{"formula": "missing O atom with N added, near the boundary of amorphous HfO2 on amorphous InGaZn4O7", "case": "in the amorphous HfO2, 0.2 Å away from interface 1", "xc": "HISS", "remark": "one site in one model; shallow levels aren't counted; includes a wider rearrangement of the stack", "stable charge with the Fermi level at the VBM of amorphous InGaZn4O7 [e]": 3, "stable charge with the Fermi level at the CBM of amorphous InGaZn4O7 [e]": -1}
{"formula": "O vacancy decorated with 2 H atoms near the amorphous Al2O3/amorphous InGaZn4O7 interface", "case": "in the amorphous Al2O3, 0.7 Å away from interface 1", "xc": "HISS", "remark": "one site in one model; shallow levels aren't counted; the passivant doesn't stay bonded at the defect; includes a wider rearrangement of the stack", "stable charge with the Fermi level at the VBM of amorphous InGaZn4O7 [e]": 4, "stable charge with the Fermi level at the CBM of amorphous InGaZn4O7 [e]": 2}